DFT results

IGZO in P2/m, No. 10, W dopant on a Ga site (WGa), Ga and Zn ordered in rows, charge +3, atom: O with 1 W at 1.79 Å and 2 Zn at 2.11 Å, 1.8 Å from the defect
functional: PBEsol ΔSCF on r2SCAN geometries
remark: such values missed their lab check
core-level O 1s binding-energy shift (relative to the same site in the perfect crystal): 2.28 eV
core-level O 1s binding-energy shift (relative to the mean over O's sites in the perfect crystal): 2.37 eV